Simulation summary

Compound	Space group	Case	Method	Result
tungsten phosphide WP	P-6m2, No. 187	(11-20) face, film thickness 8.0 Å	DFT-PBEsol	density of electronic states g(E) within roughly 0.2 eV on either side of the Fermi level 0.756 states/eV per atom
ordered Ge0.5Si0.5O2 (0 1 0)	Cmmm, No. 65	film thickness 12.3 Å	DFT-PBE	electron affinity (EA) 5.49 eV
H4CdZnO4	P2/m, No. 10	-	rev-vdW-DF2	cell volume per atom 9.1 Å³ per atom
gallium aluminum arsenide Ga2AlAs3	Imm2, No. 44	(0 1 0) face, film thickness 18.1 Å	DFT-r2SCAN	nearest-neighbor distance averaged over all atoms 2.441 Å; slab thickness between the outermost nuclei 16.49 Å; shortest nearest-neighbor distance 2.419 Å
niobium tungsten sulfide NbWS4	P-6m2, No. 187	Mo-for-W substitution (Mo_W), substitution level 1/4	PBE+D3(BJ)	density of electronic states g(E) within roughly 0.4 eV on either side of the Fermi level 0.362 states/eV per atom
CdTiBrCl5	-	2D form	AM05	electron affinity (EA) 5.60 eV
AlInN2	Pmc21	-	DFT-PBEsol	ΔH_mix relative to AlN (P63mc) and InN (P63mc) 34.17 meV per atom
ZnCd2Sn3O6	Cm	-	DFT-PBEsol	harmonic mean of the directional hole effective masses 0.317 m_0; ΔH_mix relative to CdSnO2 (Cm) and ZnSnO2 (Cm) 9.029 meV per atom
sperrylite (PtAs2)	-	Co-for-Pt substitution (Co_Pt), substitution level 1/8	DFT-PBE	cell parameter a 6.022 Å; average distance from the dopant site to its 6 nearest neighbors 2.402 Å; per-atom volume change ΔV/V_0 -1.774 %
PdAu intermetallic	R-3m, No. 166	-	DFT-PBE	cell volume per atom 16.6 Å³ per atom
ordered InP0.5Sb0.5	R3m, No. 160	-	PET-OMAD-S (machine-learned potential)	single-crystal elastic constant C44 18.74 GPa; Poisson's ratio (Voigt–Reuss–Hill average) 0.312; empirically predicted hardness H_V 3.239 GPa; polycrystalline longitudinal elastic wave velocity v_l 3.836 km s⁻¹; aggregate shear-wave velocity V_S 2.005 km s⁻¹; Debye temperature Θ_D from the average sound velocity 215.5 K
PbSnSe2	R-3m	(11-20) surface, 8.7 Å film	DFT-HSE06	valence band maximum below the vacuum level 4.86 eV
ordered Sn0.5Ge0.5O2 (0 1 0)	Cmmm, No. 65	film thickness 13.1 Å	RPBE	valence band maximum below the vacuum level 7.27 eV
cesium gold sulfide CsAu3S2	P-3m1, No. 164	-	rev-vdW-DF2	electron effective mass 0.42 m_0
RbAuIBr2	P-1	neutral Br vacancy (4-fold site), 30-atom cell	DFT-r2SCAN	mean radial displacement of the defect's first coordination shell (positive outward) 0.231 Å; largest displacement of a host atom 3.308 Å
GeBiSbTe4	C2/m	-	rev-vdW-DF2	ρ 6.816 g/cm³; nearest-neighbor distance averaged over all atoms 3.012 Å; cell parameter a 27.57 Å; cell length b 4.324 Å; cell length c 7.504 Å; β angle of the conventional unit cell 95.34 °